Simulation summary

Ca₂SiO₄ [No. 11] / M06 / calculated minimum direct energy gap 7.109 eV
AuSbO₂ [No. 166] / AM05 / ΔE_f -0.5 eV/atom
wurtzite SnC [No. 186] / WC (remark: doubtful: it includes the strain energy of another functional's geometry) / ΔE_f 0.8 eV/atom
HgCdSeTe [P-4m2] / DFT (r2SCAN) / cell parameter a 4.524 angstrom / unit-cell parameter c 12.61 angstrom / D_calc 6.689 g cm⁻³ / average nearest-neighbour interatomic distance 2.738 angstrom